Calculated properties

[PBEsol] Co3Ir3MoTi (space group P-4m2, No. 115), (001) biaxial strain, ε = -1%: lattice constant a = 3.675 Å, lattice constant c = 7.470 Å, density = 14.77 g/cm³, mean distance to the nearest neighbour = 2.590 Å, shortest distance from Ir to its first shell of neighbours = 2.582 Å, longest distance from Ir to its first shell of neighbours = 2.659 Å
[r2SCAN] NbTa5N6 (space group Cm, No. 8), (010) biaxial strain, ε = +0.5%: lattice constant a = 10.48 Å, lattice constant b = 5.810 Å, lattice constant c = 5.241 Å, density = 13.00 g/cm³, mean distance to the nearest neighbour = 2.089 Å, shortest distance from Ta to its first shell of neighbours = 2.047 Å
[rev-vdW-DF2] Ge7SiC8 (space group P3m1, No. 156): lattice constant a = 2.992 Å, lattice constant c = 26.69 Å, density = 5.077 g/cm³, mean distance to the nearest neighbour = 1.892 Å
[LDA] Sc2YN3 (space group C2/m, No. 12), -1.5% [010] uniaxial strain: lattice constant a = 16.85 Å, lattice constant b = 3.184 Å, lattice constant c = 5.618 Å, density = 5.163 g/cm³, mean distance to the nearest neighbour = 2.244 Å, shortest distance from Sc to its first shell of neighbours = 2.221 Å
[PBEsol] Ge4S2SeTe (space group Cm, No. 8), +1.5% [001] uniaxial strain: lattice constant a = 13.38 Å, lattice constant b = 3.908 Å, lattice constant c = 6.812 Å, density = 5.298 g/cm³, mean distance to the nearest neighbour = 2.579 Å, shortest distance from Ge to its first shell of neighbours = 2.461 Å
[PBEsol] Al4PAs2Sb (space group Pm), -1.5% biaxial strain in the (010) plane: lattice constant a = 6.556 Å, lattice constant b = 4.098 Å, lattice constant c = 6.923 Å, density = 3.665 g/cm³, mean distance to the nearest neighbour = 2.426 Å, shortest distance from P to its first shell of neighbours = 2.342 Å
[PBE] Nd3Ni3Bi4 (space group I-43d): lattice constant a = 9.867 Å
[PBE] Ga5AlN6 (space group Cm), -3% biaxial strain in the (001) plane: lattice constant a = 11.45 Å, lattice constant b = 3.107 Å, lattice constant c = 7.755 Å, density = 5.722 g/cm³, mean distance to the nearest neighbour = 1.920 Å, shortest distance from Al to its first shell of neighbours = 1.887 Å
[PBE] CuGaSn2O6 (space group R3): lattice constant a = 5.391 Å, lattice constant c = 14.14 Å, density = 6.532 g/cm³, mean distance to the nearest neighbour = 2.030 Å
[PBE+D3(BJ)] Ga8Se7S (space group P3m1, No. 156): lattice constant a = 3.752 Å, lattice constant c = 31.56 Å, density = 4.933 g/cm³, mean distance to the nearest neighbour = 2.448 Å, shortest distance from Ga to its first shell of neighbours = 2.391 Å, longest distance from Ga to its first shell of neighbours = 2.471 Å
[PBEsol] Ga3In3N4Sb2 (space group Cm, No. 8), (100) biaxial strain, ε = -3%: lattice constant a = 13.02 Å, lattice constant b = 3.366 Å, lattice constant c = 9.937 Å, density = 6.887 g/cm³, mean distance to the nearest neighbour = 2.119 Å, shortest distance from In to its first shell of neighbours = 2.132 Å
[PBEsol] Hg2BaSi2Se7 (space group Pc, No. 7), (001) biaxial strain, ε = +3%: lattice constant a = 7.319 Å, lattice constant b = 7.790 Å, lattice constant c = 14.29 Å, density = 5.331 g/cm³, mean distance to the nearest neighbour = 2.423 Å, shortest distance from Hg to its first shell of neighbours = 2.512 Å
[rev-vdW-DF2] Sn2WZrS4 (space group P-6m2, No. 187): lattice constant a = 3.344 Å, lattice constant c = 18.25 Å, density = 6.020 g/cm³, mean distance to the nearest neighbour = 2.526 Å, shortest distance from Zr to its first shell of neighbours = 2.549 Å, longest distance from Zr to its first shell of neighbours = 2.549 Å
[PBEsol] trigonal Te: lattice constant a = 4.318 Å, lattice constant c = 5.951 Å, density = 6.616 g/cm³, mean distance to the nearest neighbour = 2.911 Å; vs experiment: a = 4.457, c = 5.929 Å (hexagonal (A8), 293 K), density = 6.24 g/cm³ (hexagonal-rhombohedral, 293 K)
[PBEsol] In2Ti4CN (space group P-3m1, No. 164), +1.5% [11-20] uniaxial strain: lattice constant a = 3.098 Å, lattice constant c = 13.84 Å, density = 6.399 g/cm³, mean distance to the nearest neighbour = 2.307 Å, shortest distance from In to its first shell of neighbours = 2.974 Å, longest distance from In to its first shell of neighbours = 3.140 Å
[PBEsol] H4Pb2CuO4Cl2 (space group P4mm, No. 99), (001) biaxial strain, ε = -1%: lattice constant a = 5.765 Å, lattice constant c = 5.507 Å, density = 5.597 g/cm³, mean distance to the nearest neighbour = 1.501 Å, shortest distance from Cl to its first shell of neighbours = 2.234 Å, longest distance from Cl to its first shell of neighbours = 2.519 Å; vs experiment: unstrained H4Pb2CuO4Cl2 (diaboleite, P4mm): a = 5.869, c = 5.495 Å (X-ray powder diffraction), density = 5.41 g/cm³ (calculated from unit cell, X-ray)
[r2SCAN] SnMo2TiS8 (space group C2/m, No. 12): lattice constant a = 11.79 Å, lattice constant b = 6.646 Å, lattice constant c = 7.399 Å, density = 4.140 g/cm³, mean distance to the nearest neighbour = 2.431 Å, β of the conventional cell = 121.7 °
[PBE] InScY6N8 (space group C2/m, No. 12): lattice constant a = 22.29 Å, lattice constant b = 3.426 Å, lattice constant c = 5.946 Å, density = 5.915 g/cm³, mean distance to the nearest neighbour = 2.392 Å, β of the conventional cell = 95.39 °
[PBEsol] ScAlN2 (space group C2/m), +0.8% biaxial strain in the (010) plane: lattice constant a = 10.11 Å, lattice constant b = 3.012 Å, lattice constant c = 5.301 Å, density = 4.171 g/cm³, mean distance to the nearest neighbour = 2.099 Å, shortest distance from N to its first shell of neighbours = 2.053 Å
[r2SCAN] Al2LuYO6 (space group P21/c, No. 14): lattice constant a = 8.765 Å, lattice constant b = 5.224 Å, lattice constant c = 5.265 Å, density = 5.704 g/cm³, mean distance to the nearest neighbour = 1.845 Å, β of the conventional cell = 91.56 °
[PBEsol] NiFe (space group P-6m2): lattice constant a = 2.473 Å, lattice constant c = 4.057 Å, density = 8.851 g/cm³, mean distance to the nearest neighbour = 2.473 Å; vs experiment: NiFe (tetrataenite, P4/mmm): density = 8.275 g/cm³ (calculated from cell)
[PBE+U] NiLiGe3O8 (space group Pc, No. 7): lattice constant a = 8.205 Å, lattice constant b = 5.074 Å, lattice constant c = 11.30 Å, β of the conventional cell = 130.0 °
[PBE] CuIrMn2 (space group Pmmm, No. 47), -2.4% [100] uniaxial strain: lattice constant a = 2.659 Å, lattice constant b = 3.715 Å, lattice constant c = 5.237 Å, density = 11.74 g/cm³, mean distance to the nearest neighbour = 2.596 Å, shortest distance from Mn to its first shell of neighbours = 2.574 Å
[PBE] Ta2ScYO8 (space group C2, No. 5), (001) biaxial strain, ε = +1%: lattice constant a = 6.962 Å, lattice constant b = 11.00 Å, lattice constant c = 5.020 Å, density = 7.171 g/cm³, mean distance to the nearest neighbour = 1.968 Å, shortest distance from O to its first shell of neighbours = 1.888 Å